formula & system & method & distance between Pd and its nearest neighbor N in the +1 charge state [Å] & palladium displacement from the lattice site in the +1 charge state [Å] & distance between Pd and its nearest neighbor N in the 0 charge state [Å] & palladium displacement from the lattice site in the 0 charge state [Å] & distance between Pd and its nearest neighbor N in the -1 charge state [Å] & palladium displacement from the lattice site in the -1 charge state [Å] \\
\hline
beta-Si3N4 & palladium atom occupying a silicon lattice site (Pd_Si) & HSE06 & 1.83 & 0.30 & 1.88 & 0.27 & 1.95 & 0.15 \\